Calculated properties

rutile SnO₂, Tc_Sn center, charge +2, spin 1/2, about D2h symmetry, nucleus: Sn with 6 O at 2.04 to 2.14 Å, 3.21 Å from the atom with the most spin, mean of 2 alike / PBEsol on HSE06 geometries (remark: the isotropic part lacks core polarization) / isotropic ¹¹⁹Sn hyperfine coupling a: -994 MHz / axial ¹¹⁹Sn hyperfine coupling b (A∥ = a + 2b): -22.8 MHz